Simulation summary

* GeBr4 adsorbed on hydroxylated α-Al2O3(0001), with 15.3 bridging OH per nm², coverage 0.73 per nm², intact: r2SCAN+rVV10 minimum H-bond length, surface O-H···Br (H···acceptor distance) 2.64 angstrom, largest change in Br-Ge bond length on adsorption 0.010 angstrom
* NF2 on the (101) face of low-cristobalite SiO2 bearing 4.9 single silanol groups per nm², molecularly adsorbed at 0.61 per nm²: r2SCAN+rVV10 (remark: at best metastable, as a reacted form is lower in r2SCAN+rVV10) minimum H-bond length, surface O-H···F (H···acceptor distance) 2.17 angstrom, largest change in F-N bond length on adsorption 0.016 angstrom